Simulation summary

Ir4 Mg1 Zr3 (R-3m, #166); r2SCAN meta-GGA; average Mg Bader charge 1.61 e; average Zr Bader charge 1.79 e; average Ir Bader charge -1.75 e
Mg1 Ni1 O4 Pb1 (Imma, #74); r2SCAN+U; average Pb Bader charge 2.10 e; average Mg Bader charge 1.75 e; average Ni Bader charge 1.32 e; average O Bader charge -1.29 e
Ba1 La1 Mg1 O6 Sb1 (F-43m, #216); r2SCAN meta-GGA; average Ba Bader charge 1.56 e; average La Bader charge 2.20 e; average Mg Bader charge 1.77 e; average Sb Bader charge 3.06 e; average O Bader charge -1.43 e
Cu5Au6As (Immm); r2SCAN meta-GGA; average Cu Bader charge 0.38 e; average Au Bader charge -0.32 e; average As Bader charge 0.04 e
Sc1 Te8 Ti4 (R-3m, #166); r2SCAN+rVV10; average Sc Bader charge 1.64 e; average Ti Bader charge 1.45 e; average Te Bader charge -0.93 e
Ag2 Bi1 (Fd-3m, #227); r2SCAN meta-GGA; average Ag Bader charge -0.10 e; average Bi Bader charge 0.21 e
Ag3 Sc4 Zn1 (P4/mmm, #123); r2SCAN meta-GGA; average Sc Bader charge 1.52 e; average Ag Bader charge -1.55 e; average Zn Bader charge -1.44 e
Al5 Au2 La1 (Immm, #71); r2SCAN meta-GGA; average La Bader charge 1.53 e; average Au Bader charge -3.42 e; average Al Bader charge 1.06 e
C3 In3 Mo2 Sc4 (C2/c, #15); r2SCAN meta-GGA; average Sc Bader charge 1.58 e; average Mo Bader charge 0.78 e; average In Bader charge -0.76 e; average C Bader charge -1.87 e
I (Immm, #71); r2SCAN+rVV10; average I Bader charge 0.00 e
Se12 V7 (C2/m, #12); r2SCAN+rVV10; average V Bader charge 1.33 e; average Se Bader charge -0.78 e
Al1 Mn3 (I4/mmm, #139); r2SCAN meta-GGA; average Mn Bader charge -0.22 e; average Al Bader charge 0.67 e